Computed values

RPBE//rev-vdW-DF2 predicts that the reaction TiCpCl3(g) + SiCl4(g) + 4 H2(g) → TiSi(s) + CpH(g) + 7 HCl(g) (remark: this method missed its lab check, putting depositions too far uphill) has an electronic contribution to the reaction energy of 5.67 eV, a free energy change of the reaction at 200 °C, 1 bar of each gas of 4.15 eV, a free energy change of the reaction at 300 °C, 1 bar of each gas of 3.83 eV and a free energy change of the reaction at 400 °C, 1 bar of each gas of 3.51 eV.
transition-state theory on RPBE with PBEsol's prefactor predicts that a lone Mo adatom on the Cr-alloyed Cu(111) surface, with Cr in 25% of top-layer sites (remark: not checked against measurements; the search for paths was incomplete; functionals disagree on its spin; the added element's arrangement is assumed; the prefactor is assumed, and may be tenfold off) has a k_ex per path, adatom ↔ surface atom (T = 25 °C) of 1.1e-07 s⁻¹, a k_ex per path, adatom ↔ surface atom (T = 100 °C) of 0.00085 s⁻¹, a k_ex per path, adatom ↔ surface atom (T = 250 °C) of 22 s⁻¹ and a k_ex per path, adatom ↔ surface atom (T = 400 °C) of 6300 s⁻¹.
HSE06 predicts that the V(Zr)-Nb(Zr) associate in monoclinic zirconium oxide (most favourable atomic arrangement for each defect charge) (remark: the supercell may bias an open shell's anisotropy; not checked against measurements) has a shift of the defect formation energy on -1.5% hydrostatic volume change, q = -4, Fermi level pinned at the valence band maximum of 145 meV, a shift of the defect formation energy on +1.5% hydrostatic volume change, q = -4, Fermi level pinned at the valence band maximum of -108 meV, a change in defect formation energy at -2% biaxial strain in the (001) plane for charge state -4, with the Fermi level at the VBM of 590 meV, a change in defect formation energy at +2% biaxial strain in the (001) plane for charge state -4, with the Fermi level at the VBM of -516 meV, a ΔE_f (q = -4, E_F = E_VBM) at -1% strain under uniaxial stress along [100] of 168 meV and a ΔE_f (q = -4, E_F = E_VBM) at +1% strain under uniaxial stress along [100] of -178 meV.
optB88-vdW//rev-vdW-DF2 predicts that the dissociation of adsorbed N₂O into adsorbed N₂ and O on Mo(110) with 2.3 preadsorbed Cp ligands per nm² (A = 1.75 nm²) (remark: not checked against measurements; an adsorbed state may be short-lived; it may split as it lands) has a surface reaction energy ΔE, each adsorbate in its own cell of -2.91 eV.